First-principles data

GaLa3O (space group Pm-3m)
functional: mBEEF
formation energy: -1.49 eV per atom

Sn4Si5Ge (space group Imm2)
functional: PBEsol
formation energy: 0.13 eV per atom

HgBeS2 (space group R3m)
functional: WC
remark: doubtful: it includes the strain energy of another functional's geometry
formation energy: -0.52 eV per atom

Al3Ga2InP6 (space group P3m1)
functional: LDA
formation energy: -0.45 eV per atom

Al4InN5 (space group R3m)
functional: r2SCAN
formation energy: -1.22 eV per atom

hexagonal CoMnGe
functional: PBEsol
formation energy: -0.22 eV per atom

InZr2C (space group R-3m)
functional: LDA
formation energy: -0.78 eV per atom

Ta2Hf2CN2 (space group Imm2)
functional: BEEF-vdW
formation energy: -1.00 eV per atom

Co2MoSi3 (space group P-4m2)
functional: PBEsol
formation energy: -0.48 eV per atom

HfSnS2Se2 (space group P3m1)
functional: vdW-DF-cx
remark: doubtful: it includes the strain energy of another functional's geometry
formation energy: -1.03 eV per atom

ZrRhPdAu (space group Pmmm)
functional: r2SCAN+SOC
formation energy: -0.78 eV per atom

AgCu3 (space group I4/mmm)
functional: PBEsol
formation energy: 0.08 eV per atom

Ag2RbKO4 (space group Amm2)
functional: LDA
formation energy: -0.94 eV per atom

BiGaMg (space group F-43m)
functional: r2SCAN
formation energy: -0.03 eV per atom

Sn5SiP6 (space group Cm)
functional: r2SCAN
remark: doubtful: it includes the strain energy of another functional's geometry
formation energy: 0.02 eV per atom

AlBiTe2 (space group C2/c)
functional: SCAN+rVV10
remark: doubtful: it includes the strain energy of another functional's geometry
formation energy: -0.17 eV per atom

Ge5SSe2Te2 (space group R3m)
functional: r2SCAN
formation energy: -0.09 eV per atom

Al4GaP3As2 (space group R3m)
functional: PBEsol
formation energy: -0.49 eV per atom

Zn3Sc4Si (space group R-3m)
functional: PBEsol
formation energy: -0.49 eV per atom

GaZnNi (space group P4_2/mmc)
functional: LDA
formation energy: -0.30 eV per atom

ZrW2C (space group P63/mmc)
functional: SCAN+rVV10
remark: doubtful: it includes the strain energy of another functional's geometry
formation energy: 0.12 eV per atom

NbLaSr2O6 (space group Fm-3m)
functional: r2SCAN
formation energy: -3.15 eV per atom

MnScRbCl6 (space group P312)
functional: r2SCAN+rVV10
formation energy: -2.22 eV per atom

InSc6N7 (space group R-3)
functional: r2SCAN+rVV10
remark: doubtful: it includes the strain energy of another functional's geometry
formation energy: -1.95 eV per atom

HgAuAgSiSeTe3 (space group P1)
functional: PET-OMAD-S (machine-learned potential)
formation energy: -0.06 eV per atom

Al5CuW2 (space group P4/mmm)
functional: HSE06
remark: doubtful: it includes the strain energy of another functional's geometry
formation energy: -0.17 eV per atom

Ga5ZnLu (space group P4/mmm)
functional: SevenNet-0 (machine-learned potential)
formation energy: -0.27 eV per atom

Hf2PbSiO8 (space group Cmm2)
functional: BEEF-vdW
formation energy: -2.54 eV per atom

AuIrSc4 (space group P4/mmm)
functional: WC
remark: doubtful: it includes the strain energy of another functional's geometry
formation energy: -0.57 eV per atom

Cs3RbTe4 (space group Pm)
functional: LAK
remark: doubtful: it includes the strain energy of another functional's geometry
formation energy: -1.03 eV per atom

CuSr2Ba2 (space group P4/mmm)
functional: PBEsol
formation energy: 0.03 eV per atom

AgSc2C (space group R-3m)
functional: mBEEF
formation energy: -0.45 eV per atom